Calculated properties

FeTe (No. 194), in the PdTe lattice
functional: HISS
density of states within about 0.2 eV of the Fermi energy: 0.240 states/eV per atom
spin polarization P close to the Fermi level: 86.09 %
maximum local spin moment: 2.528 μB
experimental value: unstrained FeTe (P4/nmm): ordered moment 2 μB (for Fe, approximate, slightly off-stoichiometric)